{"formula": "monoclinic ZnMn2(PO4)2", "sg": "C2/c", "xc": "r²SCAN+U", "theoretical VBM–CBM gap [eV]": 3.2}